First-principles data

compound  system  functional  remark  ²⁹Si a_iso [MHz]  b(²⁹Si) (A∥ = a + 2b) [MHz]
4H-SiC  complex of a Sc-for-Si substitution and a F interstitial defect, 4H polytype, charge +1, spin 1/2, on the quasi-cubic site of Si, about Cs symmetry, nucleus: Si with 4 C at 1.86 to 1.89 Å, 4.47 Å from the atom with the most spin, mean of 2 alike  PBEsol on HSE06 geometries  rough, as it's sensitive to the k-mesh; the isotropic part lacks core polarization  -0.99  -2.51